Crystal	Space group	Case	Theory	Result	measured
LiF	Fm-3m	(001) surface, 5.9 Å film	DFT (LDA)	conduction band minimum below the vacuum level 0.87 eV	LiF (Fm-3m): electron affinity 1 eV (nanostructure, 15 nm nanocrystalline film on Si(001), not epitaxial, (e)
aluminum tantalate (100)	I-4m2, tetragonal	7.6 Å film	HSE06@PBE	calculated bandgap energy 5.05 eV	-